DFT results

| Crystal | Space group | Functional | Magnetisation [T] | Spin polarisation at Fermi level [%] |
|---|---|---|---|---|
| Ba3Sr2Au2 | C2/m, #12 | DFT-r2SCAN | 0.014 | 20 |